Calculated properties

Compound	Symmetry	Method	Result
Hf₂CoIr	No. 123	DFT-r2SCAN	imaginary dielectric function ε_2 (interband only) at 3 eV 16; imaginary dielectric function ε_2 (interband only) at 5 eV 14
Sn₅O₂(PO₄)₂	No. 2	DFT-r2SCAN	electron m* at 3° relative to [110] 0.51 mₑ; electron m* at 3° relative to [1−10] 0.80 mₑ